DFT results

- InAl₃Sb₂As₂ [Amm2, #38]: DFT-r2SCAN heat of formation -0.37 eV/atom
- NaTlTe₂ [P4̄m2, #115]: DFT-r2SCAN heat of formation -0.49 eV/atom
- dimolybdenum carbide [P3̄1m, #162]: PET-OMAD-S (machine-learned potential) heat of formation -0.20 eV/atom; vs experiment: Mo2C (phase not stated): formation enthalpy -10.9 kcal/mol, or -0.158 eV/atom (298 K)
- MoCd₄ [Im3̄m, #229]: DFT (LDA) heat of formation 0.72 eV/atom
- ordered InP₀.₅Sb₀.₅ [Cm, #8]: PBEsol+D3 (remark: doubtful: it includes the strain energy of another functional's geometry) heat of formation -0.12 eV/atom
- LaY3Se8 [Cm]: PET-OMAD-S+D3(BJ) (machine-learned potential) heat of formation -1.56 eV/atom
- Ti₂IClBr₄ [Pm, #6]: DFT-r2SCAN (remark: doubtful: it includes the strain energy of another functional's geometry) heat of formation -1.56 eV/atom
- NbRhCo₄ [F4̄3m, #216]: r²SCAN+rVV10 heat of formation -0.17 eV/atom